Ba4BiPBr2 [P2/m, monoclinic]
functional: r²SCAN+rVV10
conduction-band density-of-states effective mass: 0.90 m_0
conduction-band effective DOS at 300 K: 2.1e+19 cm^-3
gap to the next-higher conduction band: 0.00 eV
hole eff. mass: 0.95 m_0
hole DOS mass mdh: 2.2 m_0
effective DOS Nv (T = 300 K): 8.4e+19 cm^-3

SmH2I [R-3m, rhombohedral]
functional: r²SCAN+rVV10
conduction-band density-of-states effective mass: 4.7 m_0
conduction-band effective DOS at 300 K: 2.6e+20 cm^-3
gap to the next-higher conduction band: 0.43 eV
hole eff. mass: 0.41 m_0
hole DOS mass mdh: 0.63 m_0
effective DOS Nv (T = 300 K): 1.3e+19 cm^-3

RbPbCrF6 [P3, trigonal]
functional: r²SCAN+U
conduction-band density-of-states effective mass: 3.4 m_0
conduction-band effective DOS at 300 K: 1.6e+20 cm^-3
E(next same-spin CB) − E(lowest CB): 0.25 eV
energy distance to the bottom of the conduction band of opposite spin: 0.57 eV
hole eff. mass: 9.3 m_0
hole DOS mass mdh: 10 m_0

Rb2NpCl4F2 [C2/m, monoclinic]
functional: r²SCAN+rVV10
conduction-band density-of-states effective mass: 12 m_0
conduction-band effective DOS at 300 K: 1.1e+21 cm^-3
E(next same-spin CB) − E(lowest CB): 0.00 eV
energy distance to the bottom of the conduction band of opposite spin: 0.38 eV
hole eff. mass: 35 m_0
hole DOS mass mdh: 16 m_0

K2PI5 [I4mm, tetragonal]
functional: r²SCAN+rVV10
conduction-band density-of-states effective mass: 1.4 m_0
conduction-band effective DOS at 300 K: 4.2e+19 cm^-3
gap to the next-higher conduction band: 0.92 eV
hole eff. mass: 1.9 m_0
hole DOS mass mdh: 4.3 m_0
effective DOS Nv (T = 300 K): 2.2e+20 cm^-3

Cs4KCuO2S [P4/mmm, tetragonal]
functional: r²SCAN+rVV10
conduction-band density-of-states effective mass: 0.73 m_0
conduction-band effective DOS at 300 K: 1.6e+19 cm^-3
gap to the next-higher conduction band: 0.99 eV
hole eff. mass: 2.7 m_0
hole DOS mass mdh: 8.7 m_0
effective DOS Nv (T = 300 K): 6.4e+20 cm^-3

Cs2MgSn [Cmcm, orthorhombic]
functional: r2SCAN meta-GGA
conduction-band density-of-states effective mass: 0.53 m_0
conduction-band effective DOS at 300 K: 9.8e+18 cm^-3
gap to the next-higher conduction band: 0.10 eV
hole eff. mass: 2.3 m_0
hole DOS mass mdh: 3.1 m_0
effective DOS Nv (T = 300 K): 1.3e+20 cm^-3

KCuNpS3 [Cmcm, orthorhombic]
functional: r2SCAN meta-GGA
conduction-band density-of-states effective mass: 4.2 m_0
conduction-band effective DOS at 300 K: 2.2e+20 cm^-3
E(next same-spin CB) − E(lowest CB): 0.00 eV
energy distance to the bottom of the conduction band of opposite spin: 0.67 eV
hole eff. mass: 3.0 m_0
hole DOS mass mdh: 4.0 m_0